[MACE-MPA-0 (machine-learned potential)] monoclinic Ru3CoNi2Si4 [P2/m] (remark: doubtful: the cell and its end members may not have kept one structure): energy of mixing from NiCo2Si2 and NiRu2Si2 in the Pmma structure = -0.739 meV/atom